First-principles data

We ran B1WC on Ni2Ca5Sr3S12 in R32 (remark: doubtful: it includes the strain energy of another functional's geometry) and found that its formation energy referenced to the R-3c phases of Ca4NiS6 and Sr4NiS6 is -5.014 meV per atom.